Calculated properties

## Ti2Rh3, (001) film, about 8 Å thick, with Co for the outermost Rh
DFT (r2SCAN) results
remark: doubtful
work function φ: 4.46 eV